Simulation summary

Task: estimate the AM05 result for VMnFeCo (F-43m) (remark: doubtful: it includes the strain energy of another functional's geometry).
Answer: formation energy 0.0 eV per atom

Task: estimate the MACE-MPA-0 (machine-learned potential) result for ordered Sr2AlGeAs0.5P0.5 (Pm, No. 6).
Answer: formation energy -0.7 eV per atom